CrS2 (R3m), sheet, 1 layer | HSE06+D3 | me*: 0.66 m_e